Task: estimate the HSE06 result for Au on Si's site next to interstitial Cr in diamond cubic Si [Fd-3m] (charge 0, spin 3/2, about C3v symmetry, nucleus: Si with 4 Si at 2.36 to 2.42 Å and 1 Cr at 2.75 Å, 2.75 Å from the atom with the most spin, mean of 3 alike) (remark: may be spin-contaminated; sensitive to the k-mesh; the isotropic part lacks core polarization).
Answer: Fermi-contact hyperfine coupling a for silicon-29 3.20 MHz and ²⁹Si anisotropic hyperfine parameter b (with A∥ = a + 2b) -1.89 MHz

Task: estimate the HSE06 result for Pt(Si) in 4H-carborundum [#186] (4H polytype, charge -1, spin 3/2, on the hexagonal site of Si, about C3v symmetry, nucleus: Si with 4 C at 1.84 to 1.90 Å, 3.11 Å from the atom with the most spin, mean of 3 alike) (remark: the isotropic part lacks core polarization).
Answer: Fermi-contact hyperfine coupling a for silicon-29 -3.33 MHz and ²⁹Si anisotropic hyperfine parameter b (with A∥ = a + 2b) -0.45 MHz